DFT results

According to PBEsol on r2SCAN+rVV10 geometries, an orthorhombic (Pca2_1) Hf₀.₅Zr₀.₅O₂(001) ferroelectric capacitor with N-terminated TiN(111) electrodes at zero bias (8 cation planes thick, ordered alloy, rock-salt TiN strained to fit the film, abrupt single-domain model, polarization counted from cubic fluorite, with 1/2 H added for each outermost cation at its top interface) (remark: not checked against measurements; an electrode reconstructed; such voltages were far off in lab checks, mostly with the wrong sign) has a built-in voltage V_bi (top minus bottom electron barrier, D = 0) of -0.32 V. According to RPBE on r2SCAN+rVV10 geometries, a polar o-phase (Pca21) Hf₀.₅Zr₀.₅O₂ (111) layer between two grounded Rh (111) contacts (6 cation planes thick, ordered alloy, fcc Rh strained to fit the film, abrupt single-domain model, polarization counted from cubic fluorite, with 1/2 F added for each outermost cation at its top interface) (remark: not checked against measurements; rough, as the potential in the film isn't linear; such voltages were far off in lab checks, mostly with the wrong sign) has a built-in voltage V_bi (top minus bottom electron barrier, D = 0) of 0.06 V. According to TASK on r2SCAN+rVV10 geometries, a shorted capacitor of tetragonal (P4mm) PbTiO3 (001) between Rh(001) electrodes (16 cation planes thick, ending in TiO2 below and PbO above, fcc Rh strained to fit the film, abrupt single-domain model) (remark: not checked against measurements; carriers spilled into the film in r2SCAN+rVV10, so barriers and fields reflect a pinned band edge, not the interface; such voltages were far off in lab checks, mostly with the wrong sign) has a built-in voltage V_bi (top minus bottom electron barrier, D = 0) of 0.88 V. According to RPBE on r2SCAN+rVV10 geometries, a shorted capacitor of wurtzite AlN (0001) between Pt(111) electrodes (8 cation planes thick, fcc Pt strained to fit the film, single domain, with 1/3 F added for each outermost cation at its top interface) (remark: not checked against measurements; an electrode reconstructed; an interface reacted; such voltages were far off in lab checks, mostly with the wrong sign) has a built-in voltage V_bi (top minus bottom electron barrier, D = 0) of -0.49 V. At the LDA on r2SCAN+rVV10 geometries level, a shorted capacitor of polar (Pca21) HfO2 (001) between Mo(110) electrodes (8 cation planes thick, bcc Mo strained to fit the film, abrupt single-domain model, polarization counted from cubic fluorite, with 1 O added for each outermost cation at its top interface) (remark: not checked against measurements; such voltages were far off in lab checks, mostly with the wrong sign) shows a built-in voltage V_bi (top minus bottom electron barrier, D = 0) of 0.00 V. At the PBEsol on r2SCAN+rVV10 geometries level, the CoSi₂(001)/Pca2_1-Hf₀.₅Zr₀.₅O₂(001)/CoSi₂(001) junction in short circuit with Si termination of both electrodes (8 cation planes thick, ordered alloy, fluorite-type CoSi2 strained to fit the film, abrupt single-domain model, polarization counted from cubic fluorite, with 1/2 O added for each outermost cation at its top interface) (remark: not checked against measurements; the electrode is strained by up to 5.1%; such voltages were far off in lab checks, mostly with the wrong sign) shows a built-in voltage V_bi (top minus bottom electron barrier, D = 0) of 0.24 V. According to RPBE on r2SCAN+rVV10 geometries, a shorted capacitor of polar (Pca21) Hf0.5Zr0.5O2 (111) between Ru(0001) electrodes (6 cation planes thick, ordered alloy, hcp Ru strained to fit the film, abrupt single-domain model, polarization counted from cubic fluorite, with Sc in place of all the outermost cations and 1/2 O removed for each outermost cation at its top interface) (remark: not checked against measurements; such voltages were far off in lab checks, mostly with the wrong sign) has a built-in voltage V_bi (top minus bottom electron barrier, D = 0) of 0.25 V. According to r2SCAN+rVV10, a shorted capacitor of polar (Pca21) Hf0.5Zr0.5O2 (001) on Ti-ended TiN(111) and under W(110) (8 cation planes thick, ordered alloy, rock-salt TiN and bcc W strained to fit the film, abrupt single-domain model, polarization counted from cubic fluorite) (remark: not checked against measurements; such voltages were far off in lab checks, mostly with the wrong sign) has a built-in voltage V_bi (top minus bottom electron barrier, D = 0) of 0.99 V. At the TASK on r2SCAN+rVV10 geometries level, an orthorhombic (Pca2_1) ZrO₂(001) ferroelectric capacitor with Ti-terminated TiN(111) electrodes at zero bias (8 cation planes thick, rock-salt TiN strained to fit the film, abrupt single-domain model, polarization counted from cubic fluorite, with 1/2 H added for each outermost cation at its top interface) (remark: not checked against measurements; a band edge is near the Fermi level in r2SCAN+rVV10, so carriers may spill into the film; electrons in the film probably pin an interface's barrier; such voltages were far off in lab checks, mostly with the wrong sign) shows a built-in voltage V_bi (top minus bottom electron barrier, D = 0) of 0.23 V. At the TASK on r2SCAN+rVV10 geometries level, a shorted capacitor of wurtzite Al0.67Sc0.33N (0001) between Mo(110) electrodes (8 cation planes thick, ordered alloy with zigzag chains of the rarer cation, bcc Mo strained to fit the film, abrupt single-domain model, with Ta in place of the metal of the electrode's first plane at its top interface) (remark: not checked against measurements; such voltages were far off in lab checks, mostly with the wrong sign) shows a built-in voltage V_bi (top minus bottom electron barrier, D = 0) of -0.16 V. According to RPBE on r2SCAN+rVV10 geometries, (001)-oriented polar orthorhombic Hf₀.₅Zr₀.₅O₂ (space group Pca2_1) between short-circuited (110)-oriented molybdenum electrodes (8 cation planes thick, ordered alloy, bcc Mo strained to fit the film, abrupt single-domain model, polarization counted from cubic fluorite, with 1/2 F added for each outermost cation at its top interface) (remark: not checked against measurements; such voltages were far off in lab checks, mostly with the wrong sign) has a built-in voltage V_bi (top minus bottom electron barrier, D = 0) of 0.02 V.